DFT results

HISS predicts that a Si dangling bond (backed by three N) after F addition, near the interface of Si<sub>3</sub>N<sub>4</sub> on the polar faces of Al<sub>0.25</sub>Ga<sub>0.75</sub>N (1.0 Å deep in a-Si<sub>3</sub>N<sub>4</sub> on N-face Al<sub>0.25</sub>Ga<sub>0.75</sub>N (000-1), interface 2) (remark: one site in one model; shallow levels aren't counted; a lower structure may be missing; the carrier is trapped on other atoms nearby) has a stable charge state q at E<sub>F</sub> = E<sub>V</sub> (Al<sub>0.25</sub>Ga<sub>0.75</sub>N) of 2 e and a q (E<sub>F</sub> at Al<sub>0.25</sub>Ga<sub>0.75</sub>N CBM) of 0.00 e.
HISS gives an O vacancy with 2 N in place of 2 O beside it near the interface of Al2O3 on Al0.25Ga0.75N(0001) (0.8 Å into the amorphous Al2O3 from interface 1, the Ga face, (0001), of Al0.25Ga0.75N against Al2O3) (remark: one site in one model; shallow levels aren't counted) a stable charge state q at E<sub>F</sub> = E<sub>V</sub> (Al<sub>0.25</sub>Ga<sub>0.75</sub>N) of 4 e and a q (E<sub>F</sub> at Al<sub>0.25</sub>Ga<sub>0.75</sub>N CBM) of -2 e.